Calculated properties

PBEsol predicts that the (11-20) surface of Mo6V3Mg2N12 (P-31m, #162) has a surface energy γ of 2.22 J/m^2.
r2SCAN+rVV10 predicts that Bi4CaSr2RaFr4 (Pmn21, #31) has a calculated density of 6.42 g/cm3 and a decomposition energy (negative if stable) of 31 meV per atom.